Computed values

Ta-Ru compound Ta2Ru in P4/mmm, tetragonal; PBEsol+DMFT; maximum long-time d-shell magnetic moment in the paramagnetic phase 0.115 μ_B; max. instantaneous d moment 1.508 μ_B; quasiparticle mass enhancement 1.082
AlB2-type MnB2; PBEsol+DMFT; maximum long-time d-shell magnetic moment in the paramagnetic phase 1.807 μ_B; max. instantaneous d moment 2.493 μ_B
Y2NiZnSi2 (yttrium nickel zinc silicide) in Pmm2, orthorhombic; PBEsol+DMFT; maximum long-time d-shell magnetic moment in the paramagnetic phase 0.050 μ_B; max. instantaneous d moment 0.991 μ_B; quasiparticle mass enhancement 1.069
Ta-Co compound Ta5Co in C2/m, monoclinic; PBEsol+DMFT; maximum long-time d-shell magnetic moment in the paramagnetic phase 0.281 μ_B; max. instantaneous d moment 1.511 μ_B; quasiparticle mass enhancement 1.133
W-Mo compound WMo2 in Fmmm, orthorhombic, fixed NbMo2 cell; PBEsol+DMFT; maximum long-time d-shell magnetic moment in the paramagnetic phase 0.098 μ_B; max. instantaneous d moment 1.747 μ_B; quasiparticle mass enhancement 1.076
MnVF6 (manganese vanadium fluoride) in R-3, rhombohedral; PBEsol+DMFT; maximum long-time d-shell magnetic moment in the paramagnetic phase 4.872 μ_B; max. instantaneous d moment 4.885 μ_B
Cr-Ru compound CrRu5 in Cmmm, orthorhombic; PBEsol+DMFT; maximum long-time d-shell magnetic moment in the paramagnetic phase 0.573 μ_B; max. instantaneous d moment 2.145 μ_B; quasiparticle mass enhancement 1.308
Ta2WMo2 in I4mm; PBEsol+DMFT; maximum long-time d-shell magnetic moment in the paramagnetic phase 0.090 μ_B; max. instantaneous d moment 1.720 μ_B; quasiparticle mass enhancement 1.046